[LAK + Landauer transport] interstitial O at the θ-CuAl₂ (112)[11̄0] symmetric tilt grain boundary, 1.21 solute atoms per nm² (remark: the same calculation in r2SCAN missed its lab check on pure metals' clean boundaries; may include another fault beside the boundary; a lower structure may exist; may not be converged): excess specific resistance relative to the clean boundary = 0.138 fΩ m², resistance–area product (RA) = 0.750 fΩ m², ⟨R⟩, average electron reflection probability = 42.2 %, area-normalized Landauer conductance = 0.5630 ×10¹⁵ S/m²
[r2SCAN+rVV10 on rescaled r2SCAN geometries] TaN (P-62m), F trapped at a vacancy of Ta, the lowest of the inequivalent Ta sites, F next to 3 Ta and 6 N, including the vacancy's formation, F taken from F2 gas, removed Ta referred to the pure element (remark: not checked against measurements): heat of solution without zero-point correction = 0.20 eV, ΔE_sol (with r2SCAN ZPE correction) = 0.26 eV
[DD-PBE0 on HSE06 geometries] InGaZnO₄ (P2/m), Ir at the Ga position, Ga and Zn ordered in rows, charge +3, spin 1/2, about Cs symmetry, nucleus: Ir with 5 O at 1.79 to 2.04 Å, part of the defect and with the most spin (remark: transition-metal guests' couplings missed their lab check; much of the isotropic part may be the PAW potential's error; the PAW potential made test molecules' isotropic parts too large; the orbital term is left out, and may be large; the isotropic part lacks core polarization): isotropic ¹⁹³Ir hyperfine coupling a = -74.5 MHz
[r2SCAN+rVV10] one O atom on ML h-BN (freestanding, no defects), where it lands: net magnetic moment = 0.00 μB
[harmonic transition-state theory on rev-vdW-DF2] surface reaction SiH₂CH₃_ads → SiHCH₃_ads + H_ads on CoSi₂(110), Co/Si termination (remark: this method missed its lab check on barriers): log10 of the rate constant of the forward reaction in s⁻¹ at 200 °C = 11.9, log10 of the rate constant of the forward reaction in s⁻¹ at 300 °C = 12.2, log10 of the rate constant of the forward reaction in s⁻¹ at 400 °C = 12.4, log10 kb (s⁻¹ per site, unit coverages) at 300 °C = 11.9
[ωB97M-V//PBE0-D3(BJ)] the gas-phase reaction Si(nPr)Cl3 + HF → Si(nPr)FCl2 + HCl (remark: not checked against measurements; the barrier from the reactants' complex may be much higher): ΔH‡ (298 K), one step, relative to separated reactants = 112.1 kJ/mol, one-step Gibbs free energy barrier at 298 K and 1 bar relative to the separated reactants = 156 kJ/mol, one-step Gibbs free energy barrier at 500 K and 1 bar relative to the separated reactants = 186 kJ/mol, one-step Gibbs free energy barrier at 700 K and 1 bar relative to the separated reactants = 216 kJ/mol
[r2SCAN+rVV10] β-phase Si₃N₄ (0001) surface with areal densities of 6.0 NH₂/nm² and 6.0 NH/nm², band of the N-H stretch of weakly hydrogen-bonded NH2 bonded to Hf and Si (one mode per cell) at the reacting site before the step N-HfCl3* + NH3 → N-HfCl2(NH2)* + HCl (earlier: HfCl4 binds at N-H and loses Cl as HCl), 1.5 nm² cell: bond length averaged over the stretching bonds = 1.026 Å, Cartesian spring constant between the bonded atoms along the internuclear axis = 36.2 eV/Å², H···Cl hydrogen bond distance = 2.21 Å
[PBE0-D3(BJ)/SMD//B3LYP-D4] aqueous cleavage of the In-O bond of In(OH)2(H2O)-OSn(OH)3 (a cluster model of an oxide of In, Ga, Zn or Sn, such as IGZO or ITO) by acid hydrolysis with H3O⁺, 3 further explicit waters, etchant at 1 mol/L, hydrolysis (remark: this method missed its lab check; includes the metal's uptake of water; the metal may hold too few waters; forms with a further bridge, which can be much lower, were left out): complexation free energy at 25 °C (reactant complex minus separated reactants) = -100.7 kJ/mol, Gibbs energy of activation Δ‡G from separated reactants (indium–oxygen bond cleavage, T = 25 °C) = -55.5 kJ/mol, relative Gibbs energy of the post-reaction complex (25 °C, separated reactants as zero) = -68.7 kJ/mol
[PBE0-D4//rev-vdW-DF2] solid Mo(C6H6)(CO)3, molecular crystal, space group P21/m, 2 formula units per primitive cell (remark: the same calculation in rev-vdW-DF2 missed its lab check on differences between like compounds): static sublimation energy without vibrational contributions = 105.1 kJ/mol, ΔH_sub(298 K) = 98.0 kJ/mol, van der Waals (D4) contribution to the static-lattice sublimation energy = 84.8 kJ/mol
[CCSD(T)//ωB97X-D3(BJ)] gas-phase dissociative ionization e⁻ + BH3(thf) → BH3⁺ + THF + 2 e⁻, thf: tetrahydrofuran (remark: not checked against measurements): 0 K thermochemical threshold energy = 12.85 eV
[LDA] polar orthorhombic (Pca21) ZrO2 with Al on 6.25% of the cation sites and compensating vacancies on 1.56% of the O sites, (111) film at 0% biaxial strain, one quasi-random Zr30Al2O63 cell, uniform polarization reversal with the polar and spacer layers swapping roles (remark: not checked against measurements): activation barrier for ferroelectric switching = 27.4 meV per formula unit, reaction energy of polarization switching, E_final − E_initial, without dopant rearrangement = 25.0 meV per formula unit, Psp (half the switching charge along c) = 42.4 μC cm⁻²
[ωB97X-D3(BJ)] the reactant complex of the gas-phase reaction Ru(cyclo[CHCHCHCHN])(EtCp) + SiF(OSiH3)3 → Ru(EtCp)F + Si(OSiH3)3(cyclo[NCHCHCHCH]), singlet; second reactant: a molecular model of a fluoride; surface modeled: silica: Si-N bond distance (bond that forms during the reaction) = 2.01 Å, Si-N MBO (bond formed on reaction) = 0.63
[harmonic transition-state theory on optB88-vdW//rev-vdW-DF2] reaction (MeCp)* + O* → cyclo[C(CH2)CHCHCHCH]* + OH* on Ir(111) (remark: the same calculation in rev-vdW-DF2 missed its lab check on barriers; the barrier may be too low, as DFT didn't follow the whole path): log10 of the forward rate constant in site⁻¹ s⁻¹ at 200 °C and unit coverages = 2.4, log10 of the forward rate constant in site⁻¹ s⁻¹ at 300 °C and unit coverages = 4.3, log10 of the forward rate constant in site⁻¹ s⁻¹ at 400 °C and unit coverages = 5.5, log10 kb (s⁻¹ per site, unit coverages) at 300 °C = 2.5
[PBE0-D3(BJ)//ωB97X-D3(BJ)] gaseous C4F10, name: decafluorobutane: VIE = 12.59 eV, adiabatic ionisation energy = 11.80 eV
[LDA on r2SCAN+rVV10 geometries] t-HfO₂ (110) slab in vacuum (P42/nmc, 4 cation layers), indexed on a 3.6 × 3.6 × 5.2 Å cell, with 2 H2O taken up on each face per 26 Å² cell (remark: not checked against measurements; sensitive to the arrangement of H): absolute electrostatic potential energy difference between the vacuum regions on either side of the slab = 0.00 eV
[LC-ωPBE-D3(BJ)/SMD//B3LYP-D4] aqueous-phase reaction between H₂O₂ and SiH₄ forming H₂O and SiH₃(OH), undissociated molecules at 1 mol/L in pure water, no explicit solvent (remark: checked against only a few measurements): ΔG at 25 °C = -413.0 kJ/mol
[r2SCAN with semicore states] amorphous indium-zinc oxide (2:1 In:Zn), O atom (bonded to 3 In and 1 Zn at 1.99 to 2.33 Å), defect-free, quenched sample 1 (remark: such values missed their lab check; a learned potential made the glass): nuclear quadrupole coupling constant C_Q of ¹⁷O = -3.57 MHz
[rev-vdW-DF2] CH₃CH₂I* → C₂H₅* + I* on Mo(110): carbon-iodine distance in the activated complex (bond being broken) = 2.69 Å, abs(ν_imag) at the TS, rigid slab = 194 cm-1, Q_ads^TS (Bader, net) = -0.35 e, E_ZPE(TS) − E_ZPE(IS) = -0.06 eV
[ωB97M-V//ωB97X-D3(BJ)] gaseous CH2FI, name: fluoroiodomethane: C 2p AO contribution to the excess-electron MO (fragmented anion) = 83 %, F 2p AO contribution to the excess-electron MO (fragmented anion) = 11 %, square root of the mean-square radius of the fragmented anion's excess-electron orbital = 1.1 Å
[HISS] Si vacancy close to the SiO₂/4H-SiC interface, SiO₂ covering both polar faces of the 4H-SiC, 0.7 Å into the 4H-SiC from interface 1, the Si face, (0001), of 4H-SiC against SiO2, at a site bonded to 3 C + 1 O (remark: one site in one model; not converged with the cell's size; the same calculation in HSE06 missed its lab check): effective correlation energy U (negative for negative-U behavior), charge state -3 = 0.74 eV
[B2GP-PLYP-D3(BJ)//ωB97X-D3(BJ)] gas-phase ion-pair formation e⁻ + Al(EtCp)Me → AlMe⁺ + EtCp⁻ + e⁻ (remark: not checked against measurements): 0 K thermochemical threshold energy = 7.92 eV
[harmonic transition-state theory on r2SCAN+rVV10//rev-vdW-DF2] CH₂OH* → CH₂* + OH* on Si-terminated RhSi(011) (MnP-type, b < a < c) (remark: the same calculation in rev-vdW-DF2 missed its lab check on barriers): log10 of the rate constant of the forward reaction in s⁻¹ at 200 °C = 8.3, log10 of the rate constant of the forward reaction in s⁻¹ at 300 °C = 9.0, log10 of the rate constant of the forward reaction in s⁻¹ at 400 °C = 9.4, log10 kb (s⁻¹ per site, unit coverages) at 300 °C = -2.6
[r²SCAN] a-In–Ga–Zn–O with cation ratio In:Ga:Zn = 5:1:3, O atom (bonded to 3 In and 1 Zn; 3.32 Å from the defect) at interstitial H (charge +1; as a hydroxyl; nearest metals Zn at 2.2 Å, Ga at 2.5 Å, In at 2.7 Å, In at 2.7 Å and In at 2.7 Å) (remark: not checked against measurements; a learned potential made the glass; the structure isn't a minimum in HSE06; without the cell's charged background, about 0.2 eV higher per unit of positive charge; with the core hole its sign may differ): O 1s binding energy shift in the initial-state approximation, relative to the O mean in the pristine film = 0.20 eV, O 1s binding energy shift in the initial-state approximation, relative to the same atom without the defect = 0.22 eV
[scalar-relativistic Hartree-Fock] pair of neutral O and Hg atoms in vacuum, lowest electronic state found, head-on collision, by centre-of-mass energy (remark: not checked against measurements): distance of closest approach r0 at E = 1000 eV = 0.4985 Å, distance of closest approach r0 at E = 3000 eV = 0.3361 Å
[PBEsol on HSE06 geometries] Si, substitutional Mn, charge 0, spin 3/2, about C3v symmetry, nucleus: Si with 3 Si at 2.33 to 2.36 Å and 1 Mn at 2.48 Å, 2.48 Å from the atom with the most spin, mean of 3 alike (remark: may be spin-contaminated): net unpaired spin inside the atomic Voronoi polyhedron = -0.095 electrons
[LAK on r2SCAN geometries] amorphous Ga-Zn oxide (Ga:Zn = 1:5), Zn atom (bonded to 4 O; 2.39 Å from the defect) at interstitial H (charge -1; as a hydroxyl; nearest metals Zn at 2.4 Å, Zn at 2.4 Å, Zn at 2.6 Å, Zn at 2.6 Å and Zn at 2.7 Å) (remark: such values missed their lab check; a learned potential made the glass; metals trap two of the electrons, and in HSE06 such forms are almost never as stable as charge +1; includes a lasting rearrangement of the glass): ⁶⁷Zn quadrupole coupling C_Q (eQV_zz/h) = -14.6 MHz
[TASK] N_O point defect close to the interface of amorphous HfO₂ on amorphous InGaZn₄O₇, 2.7 Å into the amorphous InGaZn4O7 from interface 1 (remark: one site in one model; the same calculation in HSE06 missed its lab check): (0/-1) charge transition level above the a-InGaZn₄O₇ VBM = 1.13 eV
[r²SCAN] a-In–Ga–Zn–O with cation ratio In:Ga:Zn = 1:1:4, O atom (neighbours Ga at 1.85 Å (which has 4 O), Zn at 1.96 Å (3 O), Zn at 1.99 Å (3 O), Zn at 1.99 Å (4 O); 2.73 Å from the defect) at an O vacancy holding one H (charge +1; as H on metal; the missing O was bonded to 1 Ga and 3 Zn; nearest metals Ga at 1.7 Å, Zn at 1.9 Å, Zn at 2.5 Å, Zn at 2.6 Å and Zn at 3.2 Å) (remark: not checked against measurements; a learned potential made the glass; includes a lasting rearrangement of the glass; without the cell's charged background, about 0.2 eV higher per unit of positive charge; with the core hole its sign may differ): O 1s binding energy shift in the initial-state approximation, relative to the O mean in the pristine film = 0.18 eV, O 1s binding energy shift in the initial-state approximation, relative to the same atom without the defect = 0.61 eV
[harmonic transition-state theory on RPBE//rev-vdW-DF2] reaction Rh(cod)(Cp)* → Rh(cyclo[CH2CH2CHCHCH2CHCHCH])(Cp)* + H* on Rh(111) precovered with 10.2 H per nm², 1.57 nm² cell, cod: 1,5-cyclooctadiene (remark: may be too fast, as any rise to the separated fragments isn't counted; the reactant is unbound in this method, so this means little): log10 of the rate constant of the forward reaction in s⁻¹ at 200 °C = 7.5, log10 of the rate constant of the forward reaction in s⁻¹ at 300 °C = 8.6, log10 of the rate constant of the forward reaction in s⁻¹ at 400 °C = 9.3
[r2SCAN+rVV10] amorphous-state AlOF, reaction Al* + 3 F* + 3 HI(g) → Al vacancy + AlI3(g) + 3 HF(g) at a top Al atom (originally bonded to 4 F and 2 O), in a rebuilt form of the surface, 1.39 nm² cell (remark: this method missed its lab check on which materials etch; one site of one small amorphous model): overall reaction energy, normalized per atom removed = 6.54 eV
[PBE0-D3(BJ)/SMD//B3LYP-D4] Al–Sb bond cleavage in Al(OH)₂(H₂O)-SbH₂ (a cluster model of AlSb) by HF in aqueous solution, 3 further explicit waters, etchant at 1 mol/L, a path on which the metal first binds the new group (remark: this method missed its lab check; includes the metal's uptake of water; the metal may hold too few waters): relative Gibbs energy of the post-reaction complex (25 °C, separated reactants as zero) = -107.0 kJ/mol
[ωB97X-D3(BJ)] gaseous CBr3⁺, singlet, cation of: tribromomethyl radical: centre-to-ligand C–Br distance = 1.800 Å, angle between two C–Br bonds = 120 deg